ZrNi2Si2 (#139) / PBEsol (remark: not checked against measurements) / dimensionless electron–phonon coupling λ_el-ph 0.282 / electron–phonon transport coupling parameter λ_tr for current along a 0.306 / λ_tr,c 0.316 / logarithmically averaged phonon energy ħω_log 21.4 meV
In-Ga-O in the amorphous phase (In:Ga at. ratio 3:1), O atom (bonded to 3 In; to 4 In without the defect; 2.05 Å from the defect) at an O vacancy (charge 0; the missing O was bonded to 4 In; nearest metals In at 1.8 Å, In at 2.2 Å, In at 2.3 Å, In at 2.4 Å and Ga at 3.6 Å) / HSE06 on r2SCAN geometries (remark: such values missed their lab check; a learned potential made the glass; the sign means little, as η is near 1) / NQCC C_Q for ¹⁷O -4.16 MHz
SiOC(CF3)(CHC(CF3)(O))* on Ir(211) / rev-vdW-DF2 (remark: this method missed its lab check) / formation energy with respect to gaseous H2O, CH4, SiH4, HF and H2 4.92 eV
Pd atom adsorbed on the mixed Pd–Si termination of Fe2P-type Pd2Si(11-21), top atoms shifted to the lowest form found in the cut's own cell / r²SCAN (remark: this method missed its lab check on pure metals' adatoms; the crystal distorts easily, so it may depend on the cell; the path runs obliquely to this direction) / migration energy E_m for motion along [11-2] 0.74 eV / activation energy for diffusion along [11-2] (formation + migration), stoichiometric crystal at 300 °C 1.60 eV / migration energy in the [11-2] direction referenced to the lowest metastable state on the path 0.52 eV / migration barrier perpendicular to [11-2] 0.74 eV / E_a of diffusion ⊥ [11-2], formation energy included, stoichiometric crystal at 300 °C 1.60 eV / migration energy barrier E_m across [11-2] with respect to the path's lowest metastable configuration 0.52 eV
TiBr4 adsorbed on N/Ti-terminated TiN(100) / optB88-vdW//rev-vdW-DF2 (remark: the same calculation in rev-vdW-DF2 missed its lab check) / adsorbate binding energy (negative = attractive) -3.94 eV / E_form (ref. Ti(s), HBr(g), H2(g)) -9.10 eV
MoO2Cl2 adsorbed on the clean α-MoO3(010) surface, coverage 0.77 per nm², intact / RPBE-D3//r2SCAN+rVV10 (remark: not checked against measurements) / electronic adsorption energy ΔE_ads, exothermic negative -0.41 eV
amorphous Al2O3 surface bearing 7.2 OH groups per nm², reaction Mo(MeCp)(CO)2(NO) → Mo(MeCp)(CO)(NO)* + CO (Mo(MeCp)(CO)2(NO) = dicarbonyl(methylcyclopentadienyl)(nitrosyl)molybdenum) at a full inhibitor layer of acetylacetone (enol) (bound by Hacac + OH* → C5H7O2* + H2O; 3.6 per nm²), 1.11 nm² cell / rev-vdW-DF2//r2SCAN+rVV10 (remark: not checked against measurements; a surface atom is drawn up, over an unknown barrier; one patch of a glass that a learned potential made; the slab has a lower form) / adsorbed-product state energy with respect to the isolated reactants 1.43 eV / reaction energy between isolated reactants and isolated products 1.57 eV
SOCl2 on Si(100)-(2×1) with each dimer atom capped by a single Cl, coverage 0.85 per nm², intact / r2SCAN+rVV10 (remark: at best metastable, as a reacted form is lower in r2SCAN+rVV10) / closest-contact distance between adsorbate S and surface Cl atoms not bonded to each other 3.53 angstrom / largest Δr(S–Cl) upon adsorption 0.009 angstrom / largest Δr(S–O) upon adsorption 0.001 angstrom